harmonic transition-state theory on rev-vdW-DF2 gives breakdown of COH already adsorbed on Al-terminated RuAl(100) into OH* and adsorbed C (remark: this method missed its lab check on barriers) a log10(kf/s⁻¹) at 200 °C of 12.8, a log10(kf/s⁻¹) at 300 °C of 12.9, a log10(kf/s⁻¹) at 400 °C of 12.9 and a log10 of the reverse reaction rate per site in s⁻¹ at unit coverages and 300 °C of -0.1.
DD-RSH-CAM + a hydrogenic model with r²SCAN's band mass gives Ag on C's site in 3C-SiC [F-43m] (remark: less sure for a partly filled d or f shell) a (0/1+) donor level above the valence band of 2.40 eV and a (0/1+) donor level below the conduction band of 0.04 eV.
HSE06 on r²SCAN geometries predicts that an O atom (bonded to 3 In at 2.02 to 2.13 Å) in low-density amorphous InGaZnO4 (4.75 g/cm³) (defect-free, quenched sample 2) (remark: such values missed their lab check; a learned potential made the glass) has a NQCC C_Q for ¹⁷O of 6.26 MHz.
r²SCAN+rVV10 gives Bi_2 on clean α-Al2O3(0001) (lowest form found, unreacted with the surface) (remark: this method missed its lab check; the flat form isn't level) an energy gain per atom on clustering of isolated adatoms (positive if clustering is favorable) of 0.93 eV, a binding energy of one atom to the rest of the adsorbed cluster, relative to an isolated adatom (positive if bound) of 1.85 eV and a per-atom atomization energy of the supported cluster, to free atoms and the bare surface of 1.82 eV.
r²SCAN predicts that the Σ31 (651)[-111] symmetric tilt grain boundary in fcc Ir (remark: this method missed its lab check) has a GBE of 1.796 J/m² and an interface excess volume per area of 0.33 Å.
transition-state theory on HSE06-D3(BJ)//r²SCAN+rVV10 predicts that the reaction N-H* + HfCl4 → N-HfCl3* + HCl on β-Si3N4(0001) with mixed OH/NH termination (6.0 and 6.0 groups per nm², respectively) (1.50 nm² cell, gas at 10 Pa) (remark: r2SCAN+rVV10 missed its lab check on sticking probabilities; a higher saddle may lie on the way; a lower path may exist; includes a surface proton's move; other bonds change too; the slab has a lower form; with estimated vibrations) has a common logarithm of the net per-site reaction rate in s⁻¹ at 150 °C, competition from other reactions ignored of -18.4, a common logarithm of the net per-site reaction rate in s⁻¹ at 250 °C, competition from other reactions ignored of -12.5, a common logarithm of the net per-site reaction rate in s⁻¹ at 350 °C, competition from other reactions ignored of -9.3 and a common logarithm of the net per-site reaction rate in s⁻¹ at 450 °C, competition from other reactions ignored of -8.1.
ωB97M-V/SMD//B3LYP-D4 with no outer waters and a literature proton hydration energy gives the aqueous half-reaction [VCl(H2O)5]²⁺ + e⁻ ⇌ [VCl(H2O)5]⁺ (remark: this method missed its lab check; the method's mean absolute error on like measurements is 0.49 V) a standard reduction potential E° versus the standard hydrogen electrode of 0.49 V.
r²SCAN predicts that Pb impurity at the Σ5 (210)[001] symmetric tilt grain boundary in face-centered cubic Cu (substituting for Cu 1.1 Å from the boundary plane, one solute atom per 0.86 nm²) (remark: this method missed its lab check) has an energy change on moving the solute from a substitutional site in bulk Cu to the segregation site of -0.61 eV.
transition-state theory with Eckart tunneling on PBE0-D3(BJ)//ωB97X-D3(BJ) predicts that HfCl4 + SiHCl3 → Hf(SiCl3)Cl3 + HCl (silylation, gas phase) (remark: not checked against measurements) has a log10 k at 100 °C (high-pressure limit, k in cm³ molecule⁻¹ s⁻¹) of -39.7, a log10 k at 200 °C (high-pressure limit, k in cm³ molecule⁻¹ s⁻¹) of -34.4, a log10 k at 300 °C (high-pressure limit, k in cm³ molecule⁻¹ s⁻¹) of -30.8 and a log10 k at 400 °C (high-pressure limit, k in cm³ molecule⁻¹ s⁻¹) of -28.3.
rev-vdW-DF2 predicts that WF3 surface species on an WSi2(112) slab (tetragonal, Si-terminated) (remark: some starts fell apart, so it may be short-lived) has a change in zero-point energy upon adsorption of 0.04 eV, a sum of net atomic Bader charges over the adsorbate of -1.18 e, a ΔWF on adsorption, 1.24 nm² per adsorbate of 0.46 eV and a wavenumber of the stiffest harmonic adsorbate mode of 627 1/cm.
transition-state theory on HSE06-D3(BJ)//r²SCAN+rVV10 gives bis(ethylcyclopentadienyl)ruthenium adsorbed on a full inhibitor layer of HCOOH (bound by HCOOH + OH* → CHO2* + H2O; 4.1 per nm²) on a-SiO2 (4.1 OH/nm²) (1.45 nm² cell, gas at 10 Pa) (remark: not checked against measurements; one patch of a glass that a learned potential made; the slab has a lower form; with estimated vibrations) a log10 of the fractional coverage of physisorbed or chemisorbed intact molecules in equilibrium with the gas at 250 °C, not counting reactions of -6.7.
ωB97M(2) with measured sublimation enthalpies gives the reaction 1/2 [RhCl(PF3)2]2(g) + 1/10 Si2H6(g) → Rh(s) + 2 PF3(g) + 1/5 SiCl2(g) + 3/5 HCl(g) (remark: the same calculation in ωB97M-V missed its lab check) a change in enthalpy on reaction, ΔH, at 298 K of 1.05 eV.
r²SCAN+rVV10 with PBEsol's Born charges and ε∞ predicts that an anatase cell of 16 TiO2 units in which bismuth replaces 2 of the titanium atoms and 1 oxygen atom is missing (lowest arrangement found, stress-free, space group P-1, the ideal anatase cell's axes a ≤ b, single domain at 0 K and fixed strain) (remark: this method missed its lab check; the anatase cell is partly reconstructed) has an εr along b between E = −1 and +1 MV/cm of 46.4, a P_ind along b at 1 MV/cm of 4.02 μC/cm² and a volumetric capacitive energy density at 1 MV cm⁻¹ along b of 2.02 J/cm³.
GGA-PBEsol gives rutile TiO2 with 1 Ti replaced by Sc and 1 by Ta in a supercell of 8 formula units (lowest arrangement found, stress-free, space group P1, the ideal rutile cell's axes a ≤ b) (remark: not checked against measurements; functionals give different space groups; the cell is polar, so this may be a frozen ferroelectric's response; undoped rutile TiO2 comes out much too soft; includes local shifts around the defects) an ionic polarisation (point-charge model, formal valences) of 4.8 μC/cm².
rev-vdW-DF2 predicts that NH3 adsorbed on Ru(10-15) (1.35 nm² cell) has a work function Φ at 5.9 nm⁻² of 2.13 eV and an average QTAIM (Bader) charge per adsorbate at 5.9 nm⁻² of 0.00 e.
r²SCAN predicts that Si [Fd-3m] (in shear on (110) along [001], other stresses relaxed) has a modulus of rigidity at low strain of 83 GPa.
r²SCAN+rVV10 predicts that MeOH adsorbed on hydroxylated bixbyite Y2O3(111), with 3.1 bridging OH per nm² (coverage 0.52 per nm², intact) (remark: a bond of the surface opens) has an adsorbate charge state from Bader charge analysis (net charge, electron gain negative) of -0.06 e and a change in vacuum level on adsorption of -0.02 eV.
r²SCAN+rVV10 predicts that the reaction SiH2Cl2(g) → SiH2Cl* + Cl* (dissociative adsorption) at the two atoms of one dimer (bare Si and bare Si) on H-precovered Si(001)-(2×1), reaction site excepted, with one As atom in the subsurface directly under the site (2.36 nm² cell) (remark: this method missed its lab check on barriers; a barrierless path may exist) has an energy barrier measured from the adsorbed state of 0.27 eV, a TS energy vs. separated reactants of -0.10 eV, an activation energy for the back reaction of 1.42 eV and a maximum uphill energy along the reaction pathway, from any state to any later one of 0.27 eV.
scalar-relativistic LDA gives an isolated neutral H–Re atom pair (lowest electronic state found, head-on collision, by centre-of-mass energy) (remark: not checked against measurements) a classical turning point at 300 eV of 0.3705 Å, a classical turning point at 1000 eV of 0.2231 Å and a classical turning point at 3000 eV of 0.1294 Å.
HISS predicts that missing oxygen atom in amorphous In-Ga oxide with an In-to-Ga atomic ratio of 1:1 (180-atom sample no. 7) (remark: a learned potential made the glass; not checked against measurements; corrected for the glass's own relaxation) has a macroscopic migration barrier, highest saddle on the easiest long-range path minus deepest-site energy, q = +2 of 1.61 eV.
r²SCAN+rVV10 with HSE06 band edges gives an interstitial Na atom in InP (with the pure elements as reservoirs) (remark: a lower state may be missing; not checked against measurements) a formation energy (EF = Eg/2) of -0.09 eV and an energetically most favorable charge state, Fermi level halfway between VBM and CBM of 1 e.
transition-state theory on RPBE//r²SCAN+rVV10 gives the reaction C2H2(g) → C2H2* (addition to dangling bonds; one C atom bonds to each site) at the two atoms of one dimer (bare Ge and bare Ge) on 2×1-reconstructed clean Si(001) (2.36 nm² cell) (remark: r2SCAN+rVV10 missed its lab check on barriers) a lg(r/s⁻¹) per free surface site, gas → TS, 1 Torr, 400 °C of 1.3, a lg(r/s⁻¹) per free surface site, gas → TS, 1 Torr, 600 °C of 1.7, a lg(r/s⁻¹) per free surface site, gas → TS, 1 Torr, 800 °C of 1.9 and a lg(r/s⁻¹) per free surface site, gas → TS, 1 Torr, 1000 °C of 2.1.
r²SCAN+rVV10 gives (3-dimethylaminopropyl)dimethylindium adsorbed on hydroxylated β-Ga2O3(010), with 5.8 terminal OH and 5.8 bridging OH per nm² (coverage 0.73 per nm², intact) (remark: partly dissociated, with a bond stretched by over 18%; a bond of the surface opens) an adsorbate charge state from Bader charge analysis (net charge, electron gain negative) of 0.35 e and a change in vacuum level on adsorption of -1.14 eV.
binary-encounter-Bethe (BEB) theory on Hartree-Fock orbitals with an ωB97M-V threshold gives gaseous Si(nPr)Cl2 (name: dichloro(propyl)silicon) (remark: not checked against measurements) a peak total electron-impact ionisation cross-section of 16.9 Å² and an electron energy at which the ionization cross section peaks of 71 eV.